Computed values

| Formula | System | Functional | Effective coordination of As atoms | d_mean(As), bond length [Å] |
|---|---|---|---|---|
| zinc blende Al0.67Sc0.33N with As on 2.08% of the anion sites | stress-free, one quasi-random Al32Sc16N47As cell | r2SCAN+rVV10 | 4.0 | 2.322 |